a-SiO₂ with a surface OH coverage of 4.1 per nm², reaction O-H* + SiMe2(NMe2)2 → O-SiMe2(NMe2)* + HNMe2 (SiMe2(NMe2)2 = bis(dimethylamino)dimethylsilane), cell footprint 1.45 nm², gas pressure set to 10 Pa by transition-state theory on r²SCAN+rVV10 (remark: this method missed its lab check on sticking probabilities; one patch of a glass that a learned potential made; the slab has a lower form) -> log10 of the net rate per site in s⁻¹, ignoring competing reactions (150 °C) 2.7, log10 of the net rate per site in s⁻¹, ignoring competing reactions (250 °C) 1.3, log10 of the net rate per site in s⁻¹, ignoring competing reactions (350 °C) 0.4, log10 of the net rate per site in s⁻¹, ignoring competing reactions (450 °C) -0.3